First-principles data

Calculations on B1 lanthanum monoarsenide with HSE06 (remark: doubtful: the k-points may have missed a band edge, or a crossing of bands) yield a calculated Eg of 0.18 eV.

With HSE06, we obtain for the (10-10) surface of SrSn2Se3 (P-3m1) (11.1 Å film) a calculated Eg of 1.02 eV.

Calculations on HfMoSn3Se10 (hafnium molybdenum tin selenide) (Cm) with rVV10 yield a calculated Eg of 0.00 eV.

Calculations on the (110) surface plane of Ti-Ta compound Ti8Ta (I4/mmm) (12.2 Å thick) with r2SCAN yield a calculated Eg of 0.00 eV.